W-Ni compound WNi2 (space group Immm)
functional: revTPSS
magnetization M: 0.00 μB/atom

gallium titanium nitride (GaTi3N2) (space group P63/mmc)
functional: DFT (r2SCAN)
magnetization M: 0.00 μB/atom

Ge5SeS4 (space group P21/c)
functional: r2SCAN+rVV10
magnetization M: 0.00 μB/atom

triclinic niobium trisulfide
functional: DFT (r2SCAN)
magnetization M: 0.00 μB/atom